1. an O vacancy near the interface of amorphous HfO2 on amorphous InGa3Zn2O8, 6.3 Å into the amorphous InGa3Zn2O8 from interface 1: r2SCAN (remark: one site in one model; the glass itself may hold the carrier; a nearby site is lower; a lower state of another sort isn't counted; a lower structure may be missing; the same calculation in HSE06 missed its lab check) (+2/0) charge transition level above the a-InGa3Zn2O8 VBM 1.19 eV
2. near-interfacial V_O in an amorphous Al2O3/InGa3Zn2O8 bilayer, both layers amorphous, 2.6 Å into the amorphous InGa3Zn2O8 from interface 1, at a site bonded to 1 Ga + 2 Zn: TASK (remark: one site in one model; one charge is only metastable; the glass itself may hold the carrier; includes a wider rearrangement of the stack; not converged with the cell's size; a lower structure may be missing; the same calculation in HSE06 missed its lab check) (+2/+1) charge transition level above the a-InGa3Zn2O8 VBM 2.93 eV